At the DFT-PBE level, tetragonal Ba2TiTaO6 (space group P4/mmm, #123) (shear strain of +3.38% between the [100] and [001] directions) shows a lowest optical-branch frequency at the BZ center (negative for an imaginary mode) of 93.45 cm^-1.

At the PET-OMat-S (machine-learned potential) level, tetragonal NbP (space group I4_1md, #109) shows a lowest optical-branch frequency at the BZ center (negative for an imaginary mode) of 177.8 cm^-1.

At the DFT-PBEsol level, tetragonal LiAgCl2 (space group P4/mmm, #123) shows a lowest optical-branch frequency at the BZ center (negative for an imaginary mode) of -107.6 cm^-1.

At the DFT-r2SCAN level, rhombohedral Si2GeSn (space group R3m, #160) ([1-100] axis strained by +2.4%, remaining dimensions unchanged) (remark: doubtful: differences from other cells or methods may come from unequal k-meshes, smearings or other settings) shows a lowest optical-branch frequency at the BZ center (negative for an imaginary mode) of 67.51 cm^-1.